Simulation summary

MACE-MPA-0 (machine-learned potential) gives PrNiB2 (space group Amm2) (remark: not the ground state; doubtful: it relaxed to a cell whose proportions differ from the given one's by over 8%) a minimum optical phonon frequency ω_min at the Γ point (imaginary modes negative) of 117.6 cm^-1. GW (G₀W₀@r2SCAN) gives trigonal ZrSiC2 (space group P3m1) a theoretical energy band gap of 1.25 eV. GGA-PBEsol gives La2WN4 (space group Fddd) a v_t (polycrystal) of 2.204 km/s and a θ_D^el of 289.8 K. HSE predicts that CsCdYF6 (space group P312) has a theoretical energy band gap of 7.21 eV. r²SCAN predicts that hexagonal BaAu2Cu3 intermetallic (space group P6/mmm) has a N(E) within ~0.2 eV of E_F of 0.377 states/eV per atom, a direction-averaged Drude plasma frequency of 5.380 eV, an ω_p (basal plane) of 4.197 eV, a c-axis Drude plasma frequency of 7.183 eV, a ρ × λ (directional average) of 13.55 10⁻¹⁶ Ω m² and a resistivity–mean free path product in the basal plane of 20.55 10⁻¹⁶ Ω m². GGA-PBEsol predicts that tetragonal calcium palladium gold phosphide CaPdAuP2 (space group I-4m2) has a minimum optical phonon frequency ω_min at the Γ point (imaginary modes negative) of 43.74 cm^-1, a phonon-limited basal-plane resistivity at 300 K of 40.63 micro-ohm cm, a phonon contribution to the c-axis resistivity at 300 K of 24.81 micro-ohm cm, a λ_ep of 0.560 and an electronic MFP λ_e (T = 300 K) of 5.845 nm. rVV10 predicts that TiNb2VN4 (space group Pmm2) has a volume of 10.3 Å³ per atom. AM05 predicts that tetragonal aluminum niobium oxide AlNbO4 (space group I4_1md) (+1.5% shear strain between [001] and [100]) has a theoretical energy band gap of 1.92 eV. r2SCAN-L gives TaMo5 (space group P2/m) a theoretical energy band gap of 0.00 eV. rMS-RPBEl gives chalcopyrite BeSiAs2 (space group I-42d) a volume of 19.3 Å³ per atom. SevenNet-0 (machine-learned potential) gives Ge7Si (space group Cm) (remark: without LO-TO splitting) a highest optical phonon frequency at Γ of 302 cm^-1. vdW-DF-cx gives orthorhombic calcium oxide CaO2 (space group Pna2_1) (-3% biaxial strain in the (001) plane) an E_strain of 11.96 meV per atom and an average in-plane stress (tensile positive) of -5.018 GPa. WC predicts that rhombohedral indium gallium aluminum nitride In2GaAlN4 (space group R3m) has a theoretical energy band gap of 0.60 eV. DFT-LDA gives tetragonal Mg4PdTl intermetallic (space group I422) (remark: doubtful: it includes the strain energy of another functional's geometry) a formation enthalpy of -0.25 eV/atom. GGA-PBEsol predicts that monoclinic thallium tin zinc telluride Tl2SnZn2Te4 (space group C2/m) has a theoretical minimum direct band gap of 0.660 eV. PET-OMat-S (machine-learned potential) predicts that K2CsI2Br (space group Immm) has a bulk modulus B of 10 GPa. AM05 predicts that tetragonal Hf2GaBi3 intermetallic (space group P-4m2) has a formation enthalpy of -0.21 eV/atom. TM gives rhombohedral scandium gallium nitride ScGaN2 (space group R-3m) (+2% uniaxial strain along [0001], other dimensions held) a theoretical energy band gap of 1.46 eV. WC predicts that orthorhombic PtNiGeSi (space group Pmm2) (at 7.5 GPa) has a N(E) within ~0.2 eV of E_F of 0.238 states/eV per atom and a Fermi-surface average of v_F of 6.262 10⁵ m/s. HSE predicts that monoclinic Cs2Ga2As2O (space group C2/m) has a volume of 27.0 Å³ per atom. SG4 gives RbYTe2 (space group P-3m1) an orientationally averaged effective hole mass (harmonic average) of 0.311 m_e, a shear modulus (VRH average) of 16.24 GPa, a VRH Young's modulus of 41.04 GPa, an elastic stiffness coefficient c11 of 49.17 GPa and an elastic stiffness coefficient c12 of 19.22 GPa. r²SCAN predicts that BaSr3Ge2Se8 (space group Pm) has an orientationally averaged effective hole mass (harmonic average) of 0.503 m_e and a highest Gamma-point phonon wavenumber of the calculated cell of 294.8 cm^-1. mBJ gives zinc-blende BN (+1.6% biaxial strain in the (110) plane) a theoretical energy band gap of 5.65 eV. In the lab, unstrained BN (cubic, F-43m) shows a band gap of 6.4 eV. HSE12s gives monoclinic BaAu2SiSe2Te2 (space group C2) (on the lattice of BaAg2SiSe2Te2) a theoretical energy band gap of 0.73 eV. r²SCAN gives orthorhombic Au3Cu5 intermetallic (space group Cmmm) (at 9 GPa) a volume of 13.2 Å³ per atom. r²SCAN predicts that CuPt-type Ga2SbAs (1 + 1 superlattice) has a theoretical density of 5.410 g/cm^3, an average nearest-neighbor distance of 2.508 Å, a unit cell dimension a of 4.177 Å, a unit-cell edge length c of 20.48 Å, a mean separation ⟨d⟩ between arsenic and its 4 closest neighbors of 2.511 Å and a mean separation ⟨d⟩ between antimony and its 4 closest neighbors of 2.610 Å. PET-OMAD-S (machine-learned potential) gives cubic Ti4Pt4Si3Ge (space group P-43m) a shear modulus (VRH average) of 66.41 GPa, a VRH Young's modulus of 176.3 GPa, a highest Gamma-point phonon wavenumber of the calculated cell of 367.0 cm^-1, a mixing energy relative to TiPtGe and TiPtSi in the F-43m structure of -0.398 meV per atom, a Poisson's ratio (Voigt–Reuss–Hill average) of 0.327 and a longitudinal wave velocity of the polycrystalline aggregate of 5.268 km/s. HSE gives Li2Ga2S3Se (space group C2) a formation enthalpy of -1.13 eV/atom. GGA-PBEsol predicts that monoclinic aluminum gallium titanium oxide AlGa3TiO8 (space group Cm) has a static relative permittivity of 33.2. PET-OMat-S (machine-learned potential) predicts that orthorhombic In3Ga2Sb3Te3 (space group Pmm2) has a formation enthalpy of -0.21 eV/atom. vdW-DF3-opt1 gives monoclinic HfZr2S4Se2 (space group Cm) a formation enthalpy of -1.62 eV/atom. RPA@r2SCAN gives GaTaO4 (space group F-43m) a formation enthalpy of -2.48 eV/atom.